CN₅O₂Rb in Cc, #9 / r2SCAN shifted to the HSE06 gap / refractive index extrapolated to infinite wavelength: 1.68 / ion-clamped dielectric constant: 2.83 / index of refraction at 589 nm: 1.73 / long-wavelength Δn: 0.222 / birefringence Δn at 589 nm: 0.236 / ν_d: 21
CuH₆O₆Ra₂ in P2₁/c, #14 / r2SCAN shifted to the HSE06 gap / refractive index extrapolated to infinite wavelength: 1.70 / ion-clamped dielectric constant: 2.89 / index of refraction at 589 nm: 1.72 / long-wavelength Δn: 0.026 / birefringence Δn at 589 nm: 0.030 / ν_d: 55
Cl₅MnPu in C2/c, #15 / r2SCAN+U+rVV10 shifted to the HSE06 gap / refractive index extrapolated to infinite wavelength: 1.69 / ion-clamped dielectric constant: 2.87 / index of refraction at 589 nm: 1.72 / long-wavelength Δn: 0.035 / birefringence Δn at 589 nm: 0.043 / ν_d: 38
NaCa2LaSe4 in P2/m / r2SCAN+rVV10 shifted to the HSE06 gap / refractive index extrapolated to infinite wavelength: 2.33 / ion-clamped dielectric constant: 5.44 / index of refraction at 589 nm: 2.48 / long-wavelength Δn: 0.074 / birefringence Δn at 589 nm: 0.090 / photon energy hν at the 1 per micron onset of direct absorption: 3.14 eV